Relaxed structures from a DFT study of these cases:
- an O dangling bond (backed by one Si) with added H near the interface of SiO2 on 3C-SiC(001)
- an O dangling bond (backed by one Si) near the interface of SiO2 on 3C-SiC(001)

They can include metastable forms and reference structures, such as a clean host or a free molecule. Learned potentials proposed many of the starting structures, and made any amorphous part.

A periodic cell (C78H5O73Si115, charge -1), relaxed in r2SCAN:
271
Lattice="11.1075 0 0 0 11.1075 0 -0.1106 0.0159 25.7535" pbc="T T T"
O 9.467 7.984 0.017
O 4.938 9.188 0.015
Si 0.579 4.367 0.477
Si 7.893 4.885 0.545
Si 3.506 5.71 0.468
Si 5.774 7.921 0.598
Si 8.61 9.243 0.595
Si 2.715 1.564 0.653
Si 1.475 8.844 0.737
Si 10.989 0.101 0.814
Si 6.663 0.991 0.754
Si 9.384 2.432 0.815
Si 5.157 3.353 0.825
Si 10.231 6.841 0.833
Si 4.187 10.285 0.893
C 2.074 5.058 1.552
C 4.608 6.832 1.605
C 6.473 4.289 1.733
C 7.2 8.561 1.671
C 1.268 0.934 1.757
C 8.043 1.671 1.847
C 3.824 2.517 1.821
C 10.647 3.419 1.759
C 8.919 5.926 1.765
C 0.397 7.749 1.814
C 2.864 9.429 1.849
C 9.709 10.254 1.78
C 5.499 0.035 1.878
Si 2.92 3.833 2.791
Si 5.528 5.577 2.761
Si 1.269 6.393 2.774
Si 8.032 7.242 2.798
Si 3.753 8.084 2.808
Si 8.879 0.397 2.901
Si 0.415 2.184 2.858
Si 7.249 3.005 2.895
Si 9.787 4.682 2.869
Si 10.598 8.989 2.89
Si 6.376 9.826 2.858
Si 2.064 10.73 2.91
Si 4.653 1.289 2.951
C 10.212 1.289 3.935
C 4.225 4.712 3.871
C 11.084 5.556 3.911
C 6.765 6.42 3.912
C 2.515 7.227 3.917
C 9.314 8.1 3.928
C 5.063 8.948 3.908
C 3.356 0.439 4.001
C 5.945 2.162 3.984
C 1.672 3.018 3.956
C 8.518 3.848 3.978
C 0.776 9.854 3.966
C 7.626 10.655 3.99
Si 9.363 2.561 5.047
Si 5.069 3.445 5.023
Si 0.813 4.286 5.034
Si 7.636 5.141 5.024
Si 3.375 5.97 5.007
Si 10.203 6.83 5.008
Si 5.917 7.686 5.019
Si 1.651 8.535 5.011
Si 8.482 9.377 5.05
Si 4.216 10.235 5.034
Si 11.046 0.018 5.051
Si 6.784 0.853 5.057
Si 2.509 1.731 5.06
C 1.224 0.869 6.14
C 8.076 1.704 6.127
C 3.796 2.581 6.131
C 10.641 3.425 6.134
C 6.353 4.29 6.113
C 2.093 5.133 6.119
C 8.923 5.985 6.117
C 4.639 6.834 6.111
C 0.372 7.688 6.103
C 7.199 8.529 6.132
C 2.929 9.389 6.116
C 9.771 10.246 6.123
C 5.496 11.097 6.131
Si 8.924 0.418 7.213
Si 4.645 1.282 7.217
Si 0.376 2.142 7.235
Si 7.213 2.995 7.198
Si 2.937 3.854 7.22
Si 9.775 4.704 7.22
Si 5.494 5.561 7.205
Si 1.228 6.413 7.204
Si 8.068 7.259 7.223
Si 3.78 8.112 7.209
Si 10.633 8.969 7.207
Si 6.356 9.817 7.223
Si 2.074 10.68 7.218
C 3.353 0.431 8.312
C 10.198 1.267 8.307
C 5.941 2.137 8.286
C 1.659 3.004 8.321
C 8.49 3.835 8.298
C 4.214 4.711 8.296
C 11.061 5.565 8.308
C 6.774 6.398 8.299
C 2.491 7.275 8.298
C 9.366 8.12 8.306
C 5.061 8.966 8.304
C 0.792 9.824 8.307
C 7.655 10.668 8.3
Si 6.81 0.851 9.373
Si 2.505 1.722 9.415
Si 9.343 2.542 9.392
Si 5.081 3.423 9.371
Si 0.8 4.286 9.412
Si 7.627 5.113 9.385
Si 3.34 5.992 9.38
Si 10.22 6.849 9.413
Si 5.92 7.68 9.387
Si 1.635 8.548 9.411
Si 8.523 9.398 9.407
Si 4.204 10.249 9.398
Si 11.041 11.095 9.416
C 5.524 0.006 10.425
C 8.92 5.97 10.44
C 7.239 8.52 10.443
C 1.195 0.859 10.489
C 8.088 1.673 10.495
C 3.817 2.598 10.47
C 10.617 3.398 10.47
C 6.349 4.244 10.481
C 2.07 5.175 10.497
C 4.608 6.832 10.46
C 0.381 7.72 10.55
C 2.899 9.397 10.503
C 9.788 10.243 10.556
Si 4.692 1.291 11.515
Si 9.743 4.679 11.519
Si 5.467 5.553 11.533
Si 8.087 7.231 11.542
Si 6.38 9.813 11.477
Si 0.355 2.139 11.598
Si 7.226 2.938 11.574
Si 2.949 3.906 11.557
Si 3.753 8.096 11.58
Si 2.048 10.711 11.585
Si 8.935 0.417 11.667
Si 1.213 6.436 11.661
Si 10.639 8.978 11.711
C 3.395 0.47 12.537
C 5.09 8.983 12.512
C 1.695 3.01 12.575
C 8.465 3.837 12.62
C 10.989 5.521 12.604
C 6.76 6.399 12.552
C 7.621 10.598 12.643
C 5.98 2.075 12.7
C 4.205 4.748 12.698
C 9.351 8.024 12.749
C 10.175 1.32 12.833
C 0.796 9.916 12.826
C 2.488 7.267 12.857
Si 4.231 10.268 13.528
Si 2.667 1.808 13.617
Si 0.775 4.244 13.618
Si 7.486 5.063 13.63
Si 5.97 7.737 13.562
Si 5.082 3.416 13.677
Si 6.631 0.604 13.757
Si 9.414 2.782 13.843
Si 9.967 6.539 13.801
Si 8.361 9.257 13.77
Si 3.603 6.098 13.947
Si 1.832 8.759 13.889
Si 0.187 0.267 13.983
O 3.86 2.604 14.438
O 6.276 4.272 14.441
O 3.159 9.521 14.446
O 5.318 11.015 14.432
O 1.551 1.041 14.479
O 10.734 3.487 14.451
H 1.69 4.865 14.53
O 8.632 5.838 14.468
O 4.858 7.021 14.453
O 7.087 8.483 14.473
H 9.215 9.753 14.837
O 7.52 0.586 15.099
O 10.884 6.553 15.119
O 8.524 2.779 15.211
O 1.077 8.623 15.304
O 3.24 5.583 15.439
O 10.644 0.086 15.464
Si 7.909 1.667 16.227
Si 0.458 7.476 16.248
Si 10.601 0.806 16.946
O 0.264 2.195 16.979
Si 2.684 5.535 16.981
H 5.748 9.709 17.037
O 6.593 2.068 17.054
O 1.58 6.722 17.091
O 9.014 1.074 17.207
O 2.102 4.089 17.214
O 10.457 8.083 17.205
O 5.817 4.308 17.978
O 5.779 9.601 17.989
Si 1.076 3.086 18.121
O 3.816 5.95 18.07
O -0.028 10.901 18.113
O 6.223 6.957 18.173
O 2.443 1.987 18.336
O 8.228 8.611 18.29
Si 6.174 2.8 18.444
O 0.008 4.484 18.351
Si 5.312 5.701 18.612
Si 9.669 7.974 18.606
Si 6.673 8.432 18.659
O 9.488 6.45 19.099
O 4.948 2.084 19.233
O 7.51 2.838 19.36
H 0.596 2.629 19.483
Si 3.348 2.165 19.617
Si 10.449 5.218 19.587
Si 10.613 10.518 19.612
O 10.481 8.892 19.685
O 9.127 11.091 19.885
O 3.095 3.652 20.247
O 5.478 5.575 20.217
O 6.515 8.602 20.271
O 9.561 4.175 20.483
O 0.418 6.004 20.549
O 0.474 0.053 20.727
Si 8.262 3.253 20.732
O 2.074 8.264 20.849
O 6.693 0.057 20.91
O 2.888 1.202 20.869
O 4.346 9.739 21.116
Si 8.278 0.332 21.198
Si 1.55 6.79 21.346
Si 5.946 9.754 21.259
O 2.904 5.909 21.392
O 8.574 1.883 21.558
O 7.235 4.096 21.637
Si 1.639 0.59 21.705
Si 3.201 4.359 21.681
Si 5.934 5.023 21.658
Si 3.035 9.151 21.842
O 4.695 4.186 22.273
O 8.736 10.416 22.409
O 2.207 10.387 22.466
O 6.274 6.254 22.624
O 2.164 3.86 22.806
O 6.351 9.482 22.819
O 1.048 1.574 22.887
O 1.135 6.973 22.928
O 3.453 8.19 23.086
O 8.218 7.805 23.331
Si 7.889 9.402 23.353
Si 1.494 2.828 23.822
Si 7.118 6.737 23.881
Si 2.359 7.342 23.922
O 2.986 6.086 24.691
O 0.414 3.585 24.788
O 7.725 5.585 24.827
O 6.081 7.358 24.934
O 8.1 9.876 24.893
O 2.486 2.407 25.031
O 1.895 8.174 25.185
H 7.036 0.221 25.412
O 3.328 0.28 25.747
O 10.053 1.263 25.737
O 5.766 2.214 25.718
O 8.505 3.554 25.705
O 4.345 4.505 25.716
O 10.877 5.76 25.691
O 0.526 10.068 25.749

A periodic cell (C78H5O73Si115, charge +1), relaxed in HSE06:
271
Lattice="11.1075 0 0 0 11.1075 0 -0.1106 0.0159 25.7535" pbc="T T T"
O 3.448 0.264 0.018
O 9.473 8.006 0.023
O 4.948 9.2 0.03
O 0.646 10.077 0.003
Si 0.581 4.416 0.546
Si 3.505 5.714 0.507
Si 7.905 4.892 0.561
Si 5.781 7.932 0.609
Si 8.61 9.257 0.608
Si 2.729 1.546 0.708
Si 10.997 0.112 0.847
Si 6.67 1.008 0.764
Si 9.396 2.446 0.827
Si 5.166 3.367 0.836
Si 1.49 8.878 0.772
Si 10.233 6.869 0.852
Si 4.205 10.291 0.92
C 2.077 5.073 1.581
C 4.611 6.843 1.609
C 6.482 4.305 1.732
C 7.205 8.573 1.674
C 1.275 0.946 1.778
C 8.055 1.687 1.847
C 3.829 2.533 1.83
C 10.656 3.432 1.772
C 8.925 5.942 1.771
C 0.408 7.771 1.819
C 9.71 10.272 1.784
C 5.512 0.053 1.887
C 2.876 9.451 1.876
Si 2.926 3.846 2.813
Si 5.537 5.591 2.768
Si 1.274 6.415 2.794
Si 8.037 7.257 2.805
Si 3.762 8.098 2.822
Si 8.884 0.415 2.911
Si 0.423 2.199 2.879
Si 7.258 3.022 2.899
Si 9.791 4.702 2.883
Si 10.604 9.008 2.901
Si 6.386 9.84 2.866
Si 2.076 10.745 2.937
Si 4.665 1.303 2.963
C 10.218 1.306 3.934
C 4.234 4.728 3.869
C -0.018 5.575 3.912
C 6.771 6.437 3.91
C 2.523 7.244 3.921
C 9.32 8.117 3.924
C 5.073 8.963 3.907
C 3.367 0.459 4.008
C 5.956 2.18 3.981
C 1.68 3.034 3.963
C 8.525 3.865 3.977
C 0.781 9.872 3.969
C 7.634 10.671 3.989
Si 9.37 2.58 5.047
Si 5.079 3.462 5.022
Si 0.819 4.305 5.037
Si 7.642 5.159 5.022
Si 3.384 5.986 5.008
Si 10.209 6.849 5.008
Si 5.926 7.703 5.018
Si 1.659 8.553 5.013
Si 8.49 9.394 5.049
Si 4.227 10.252 5.035
Si 11.052 0.037 5.053
Si 6.793 0.87 5.055
Si 2.518 1.749 5.066
C 5.505 0.008 6.123
C 1.231 0.888 6.132
C 8.084 1.722 6.118
C 3.806 2.601 6.124
C 10.647 3.444 6.126
C 6.361 4.309 6.103
C 2.101 5.151 6.111
C 8.93 6.004 6.108
C 4.647 6.852 6.102
C 0.378 7.706 6.094
C 7.207 8.547 6.123
C 2.937 9.408 6.107
C 9.777 10.264 6.114
Si 8.931 0.437 7.201
Si 4.654 1.302 7.206
Si 0.383 2.162 7.225
Si 7.221 3.014 7.185
Si 2.945 3.873 7.21
Si 9.781 4.724 7.208
Si 5.502 5.58 7.193
Si 1.236 6.432 7.192
Si 8.076 7.278 7.211
Si 3.788 8.131 7.196
Si 10.641 8.988 7.194
Si 6.364 9.836 7.211
Si 2.082 10.7 7.206
C 3.359 0.452 8.294
C 10.205 1.285 8.289
C 5.95 2.157 8.268
C 1.666 3.024 8.304
C 8.497 3.854 8.28
C 4.223 4.731 8.278
C 11.069 5.585 8.29
C 6.782 6.417 8.28
C 2.498 7.296 8.279
C 9.374 8.14 8.288
C 5.068 8.986 8.285
C 0.799 9.844 8.289
C 7.664 10.688 8.283
Si 6.819 0.872 9.348
Si 5.09 3.444 9.346
Si 11.048 0.006 9.392
Si 2.511 1.742 9.392
Si 9.351 2.562 9.368
Si 0.807 4.306 9.389
Si 7.634 5.132 9.36
Si 3.347 6.013 9.354
Si 10.228 6.869 9.389
Si 5.928 7.7 9.36
Si 1.642 8.57 9.386
Si 8.533 9.419 9.383
Si 4.211 10.27 9.372
C 5.529 0.029 10.395
C 3.823 2.621 10.442
C 10.624 3.416 10.444
C 8.927 5.988 10.411
C 4.617 6.853 10.43
C 7.247 8.54 10.412
C 1.2 0.877 10.466
C 8.097 1.694 10.47
C 6.357 4.264 10.456
C 2.077 5.198 10.47
C 0.388 7.745 10.522
C 2.906 9.42 10.475
C 9.799 10.265 10.534
Si 6.388 9.836 11.435
Si 4.697 1.314 11.476
Si 7.235 2.958 11.539
Si 2.957 3.928 11.519
Si 9.748 4.697 11.482
Si 5.476 5.575 11.495
Si 8.093 7.251 11.501
Si 3.766 8.122 11.537
Si 8.944 0.44 11.634
Si 0.361 2.158 11.564
Si 1.221 6.462 11.619
Si 2.057 10.729 11.553
Si 10.646 8.998 11.678
C 3.401 0.494 12.502
C 1.702 3.031 12.536
C 6.769 6.42 12.512
C 5.101 9.007 12.47
C 8.474 3.853 12.593
C 10.994 5.548 12.563
C 7.627 10.621 12.599
C 5.982 2.098 12.658
C 4.209 4.774 12.663
C 9.353 8.047 12.709
C 10.185 1.343 12.811
C 2.502 7.297 12.806
C 0.806 9.931 12.806
Si 5.986 7.763 13.513
Si 4.247 10.294 13.481
Si 2.674 1.83 13.571
Si 5.088 3.437 13.629
Si 0.785 4.272 13.559
Si 7.488 5.083 13.587
Si 6.629 0.627 13.694
Si 9.954 6.561 13.742
Si 8.361 9.281 13.719
Si 9.434 2.813 13.812
Si 1.867 8.777 13.845
Si 0.206 0.285 13.933
Si 3.618 6.147 13.869
O 3.863 2.632 14.4
O 10.757 3.521 14.422
O 6.283 4.285 14.4
O 8.633 5.856 14.428
O 4.877 7.041 14.4
O 7.096 8.507 14.434
O 3.18 9.551 14.405
O 5.33 11.041 14.389
O 1.556 1.075 14.453
H 1.715 4.905 14.453
H 9.212 9.785 14.784
O 7.524 0.631 15.035
O 10.861 6.587 15.071
O 8.57 2.81 15.21
O 1.179 8.593 15.296
O 10.671 0.076 15.432
O 3.219 5.718 15.393
Si 7.897 1.693 16.166
Si 0.45 7.492 16.184
Si 10.548 0.771 16.89
Si 2.664 5.584 16.888
H 5.9 9.585 16.939
O 6.579 2.081 17.007
O 0.201 2.193 16.956
O 2.099 4.074 16.955
O 1.454 6.635 17.106
O 10.462 8.162 17.125
O 8.983 1.07 17.168
Si 1.162 3.12 17.834
O 5.927 9.556 17.897
O 5.715 4.261 18.02
O 3.713 5.871 18.086
O -0.059 10.928 18.102
O 6.11 6.904 18.197
Si 6.09 2.742 18.391
O 8.248 8.344 18.385
Si 9.758 7.864 18.535
O 2.133 2.062 18.594
Si 5.215 5.654 18.65
Si 6.669 8.347 18.657
O 0.327 4.084 18.837
O 9.806 6.277 18.864
O 4.792 1.988 19.07
O 7.364 2.743 19.386
O 10.519 8.827 19.627
Si 10.561 10.45 19.558
Si 3.302 2.198 19.674
Si 10.526 5.095 19.7
O 9.082 10.99 19.878
O 3.198 3.677 20.283
O 5.39 5.538 20.26
O 6.452 8.583 20.251
O 9.439 4.136 20.421
O 0.416 0.054 20.685
Si 8.158 3.196 20.715
O 0.326 5.932 20.753
O 6.652 0.028 20.897
O 2.832 1.238 20.932
O 2.035 8.201 20.886
O 4.304 9.721 21.134
Si 8.234 0.281 21.182
Si 5.915 9.721 21.258
O 8.567 1.835 21.509
O 2.814 5.865 21.513
Si 1.481 6.769 21.466
Si 1.618 0.475 21.631
O 7.162 4.034 21.641
Si 3.217 4.346 21.738
Si 5.909 5.024 21.7
Si 3.024 9.077 21.858
O 4.676 4.219 22.383
O 2.153 10.331 22.448
O 8.715 10.417 22.417
O 6.319 6.254 22.617
O 2.131 3.632 22.698
O 6.341 9.468 22.807
O 0.888 1.489 22.95
O 1.087 7.028 23.025
O 3.445 8.144 23.098
H 0.12 1.039 23.343
O 8.218 7.811 23.336
Si 7.869 9.396 23.374
Si 1.501 2.881 23.925
Si 7.128 6.741 23.906
Si 2.348 7.352 23.994
O 2.912 6.057 24.731
O 0.429 3.65 24.808
O 7.724 5.585 24.837
O 6.08 7.371 24.933
O 8.092 9.886 24.897
O 2.475 2.333 25.028
O 1.987 8.255 25.224
H 7.047 0.243 25.418
O 10.096 1.287 25.728
O 5.769 2.228 25.725
O 8.529 3.569 25.708
O 4.327 4.507 25.727
O 10.889 5.786 25.714

A periodic cell (C78H5O73Si115, net moment 1 μB), relaxed in HSE06:
271
Lattice="11.1075 0 0 0 11.1075 0 -0.1106 0.0159 25.7535" pbc="T T T"
O 3.447 0.264 0.024
O 10.172 1.251 0.014
O 9.473 7.99 0.038
O 4.949 9.193 0.041
O 0.639 10.055 0.023
Si 0.579 4.37 0.512
Si 3.506 5.706 0.51
Si 7.901 4.884 0.57
Si 5.779 7.923 0.616
Si 8.612 9.244 0.616
Si 2.724 1.555 0.695
Si 10.993 0.104 0.843
Si 6.672 1.001 0.777
Si 9.39 2.437 0.841
Si 5.163 3.357 0.848
Si 1.491 8.862 0.769
Si 10.239 6.846 0.852
Si 4.199 10.288 0.921
C 2.074 5.056 1.58
C 4.612 6.835 1.623
C 6.48 4.296 1.749
C 7.205 8.561 1.686
C 1.274 0.936 1.782
C 3.831 2.521 1.845
C 10.652 3.424 1.784
C 8.926 5.931 1.78
C 0.41 7.753 1.825
C 9.71 10.258 1.796
C 5.51 0.042 1.897
C 8.048 1.68 1.868
C 2.875 9.44 1.88
Si 2.925 3.836 2.812
Si 5.535 5.582 2.776
Si 1.276 6.396 2.79
Si 8.039 7.246 2.811
Si 3.762 8.089 2.826
Si 8.884 0.404 2.916
Si 0.421 2.188 2.877
Si 7.256 3.013 2.911
Si 9.793 4.689 2.886
Si 10.605 8.994 2.901
Si 6.385 9.83 2.871
Si 2.073 10.738 2.933
Si 4.663 1.294 2.969
C 10.218 1.295 3.944
C 4.232 4.719 3.88
C -0.017 5.564 3.921
C 6.772 6.427 3.921
C 2.522 7.232 3.927
C 9.321 8.105 3.934
C 5.071 8.954 3.917
C 3.365 0.448 4.016
C 5.954 2.17 3.995
C 1.678 3.023 3.97
C 8.524 3.857 3.989
C 0.781 9.86 3.975
C 7.632 10.661 4
Si 5.076 3.453 5.029
Si 0.819 4.294 5.04
Si 7.643 5.15 5.029
Si 3.382 5.977 5.012
Si 10.21 6.838 5.013
Si 5.926 7.693 5.024
Si 1.658 8.542 5.015
Si 4.225 10.242 5.039
Si 11.052 0.025 5.056
Si 6.792 0.86 5.062
Si 2.516 1.739 5.068
Si 9.37 2.569 5.052
Si 8.49 9.383 5.053
C 1.23 0.877 6.141
C 8.083 1.712 6.128
C 3.803 2.591 6.134
C 10.647 3.434 6.135
C 6.359 4.3 6.113
C 2.1 5.141 6.12
C 8.93 5.994 6.118
C 4.646 6.843 6.111
C 0.378 7.696 6.103
C 7.207 8.537 6.133
C 2.935 9.397 6.115
C 9.777 10.254 6.123
C 5.503 11.106 6.133
Si 8.931 0.427 7.207
Si 4.652 1.292 7.212
Si 0.383 2.152 7.23
Si 7.22 3.005 7.191
Si 2.944 3.864 7.215
Si 9.782 4.714 7.214
Si 5.502 5.571 7.199
Si 1.235 6.423 7.198
Si 8.077 7.269 7.218
Si 3.787 8.122 7.202
Si 10.641 8.979 7.2
Si 6.364 9.826 7.218
Si 2.081 10.69 7.211
C 3.358 0.443 8.303
C 10.205 1.276 8.298
C 5.949 2.148 8.278
C 1.665 3.014 8.314
C 8.497 3.845 8.289
C 4.222 4.722 8.288
C 11.068 5.575 8.3
C 6.782 6.408 8.289
C 2.497 7.286 8.288
C 9.375 8.131 8.297
C 5.067 8.977 8.294
C 0.799 9.835 8.298
C 7.664 10.679 8.292
Si 6.819 0.864 9.355
Si 2.51 1.733 9.4
Si 9.35 2.553 9.375
Si 5.089 3.435 9.353
Si 0.806 4.297 9.397
Si 7.634 5.123 9.368
Si 3.347 6.004 9.361
Si 10.228 6.86 9.397
Si 5.928 7.691 9.367
Si 1.642 8.561 9.393
Si 8.533 9.411 9.39
Si 4.21 10.262 9.379
Si 11.048 11.105 9.4
C 5.529 0.021 10.403
C 8.928 5.98 10.42
C 4.616 6.845 10.438
C 7.247 8.532 10.42
C 1.199 0.869 10.475
C 8.097 1.685 10.479
C 3.822 2.613 10.451
C 10.623 3.407 10.454
C 6.357 4.255 10.465
C 2.076 5.19 10.479
C 0.388 7.736 10.531
C 2.905 9.412 10.484
C 9.798 10.257 10.543
Si 6.388 9.829 11.442
Si 4.697 1.306 11.484
Si 7.234 2.95 11.548
Si 2.956 3.92 11.527
Si 9.748 4.689 11.492
Si 5.475 5.567 11.503
Si 8.094 7.244 11.508
Si 3.766 8.113 11.544
Si 8.944 0.432 11.645
Si 0.36 2.149 11.576
Si 1.221 6.454 11.627
Si 2.055 10.722 11.563
Si 10.647 8.991 11.687
C 3.401 0.487 12.509
C 1.701 3.023 12.546
C 6.77 6.412 12.519
C 5.102 8.999 12.476
C 8.474 3.845 12.601
C 10.993 5.541 12.573
C 7.626 10.614 12.608
C 5.982 2.091 12.666
C 4.208 4.766 12.671
C 9.353 8.04 12.717
C 10.184 1.334 12.825
C 2.502 7.29 12.812
C 0.805 9.925 12.816
Si 5.987 7.756 13.519
Si 4.249 10.286 13.487
Si 2.674 1.823 13.581
Si 5.088 3.43 13.637
Si 0.784 4.264 13.57
Si 7.489 5.076 13.594
Si 6.631 0.621 13.706
Si 8.363 9.275 13.727
Si 9.43 2.804 13.827
Si 9.956 6.556 13.752
Si 3.616 6.141 13.879
Si 1.866 8.77 13.851
Si 0.203 0.277 13.957
O 3.863 2.624 14.407
O 10.753 3.515 14.43
O 6.282 4.279 14.406
O 8.633 5.85 14.434
O 4.878 7.034 14.405
O 7.097 8.5 14.439
O 3.182 9.542 14.409
O 5.331 11.033 14.396
O 1.558 1.066 14.462
H 1.714 4.897 14.463
H 9.215 9.784 14.79
O 7.525 0.628 15.045
O 10.86 6.589 15.08
O 8.562 2.804 15.219
O 1.179 8.589 15.298
O 3.213 5.719 15.399
O 10.677 0.073 15.457
Si 7.893 1.687 16.187
Si 0.447 7.496 16.198
Si 10.556 0.768 16.926
O 2.09 4.076 16.949
Si 2.661 5.581 16.9
O 6.569 2.075 17.014
O 0.199 2.196 16.968
H 5.866 9.579 16.961
O 1.456 6.64 17.11
O 10.463 8.18 17.126
O 8.983 1.065 17.179
Si 1.156 3.132 17.852
O 5.9 9.551 17.917
O 5.704 4.262 18.004
O 3.713 5.874 18.088
O -0.046 10.937 18.137
O 6.111 6.904 18.196
Si 6.063 2.742 18.4
O 8.241 8.369 18.354
Si 9.751 7.895 18.541
O 2.124 2.092 18.618
Si 5.217 5.652 18.653
Si 6.668 8.347 18.666
O 0.299 4.131 18.799
O 9.785 6.306 18.858
O 4.768 1.996 19.071
O 7.343 2.755 19.385
O 10.514 8.835 19.635
Si 10.602 10.466 19.62
Si 3.281 2.16 19.731
Si 10.504 5.123 19.696
O 9.109 11.002 19.9
O 5.402 5.532 20.256
O 6.481 8.572 20.261
O 3.184 3.628 20.368
O 9.399 4.169 20.396
O 0.453 0.017 20.741
Si 8.139 3.203 20.718
O 0.309 5.954 20.746
O 6.666 0.014 20.903
O 2.851 1.145 20.919
H 0.298 2.672 20.893
O 2.025 8.213 20.885
O 4.32 9.69 21.121
Si 8.248 0.284 21.198
Si 5.923 9.711 21.266
O 2.822 5.873 21.443
O 8.546 1.847 21.507
Si 1.49 6.773 21.454
O 7.143 4.03 21.653
Si 5.899 5.031 21.71
Si 1.599 0.526 21.768
Si 3.187 4.359 21.797
Si 3.018 9.094 21.857
O 4.667 4.263 22.416
O 8.71 10.411 22.428
O 2.181 10.319 22.488
O 6.34 6.266 22.611
O 2.119 3.797 22.84
O 6.344 9.453 22.816
O 1.036 1.506 22.959
O 1.107 7.002 23.022
O 3.458 8.13 23.081
O 8.23 7.808 23.357
Si 7.874 9.394 23.381
Si 1.467 2.783 23.887
Si 7.133 6.739 23.911
Si 2.365 7.351 23.984
O 2.949 6.077 24.741
O 0.402 3.569 24.829
O 7.72 5.579 24.849
O 6.081 7.361 24.944
O 8.079 9.871 24.914
O 2.48 2.392 25.07
O 1.981 8.245 25.219
H 7.059 0.237 25.435
O 5.771 2.219 25.74
O 8.515 3.557 25.727
O 4.343 4.509 25.744
O 10.887 5.761 25.715
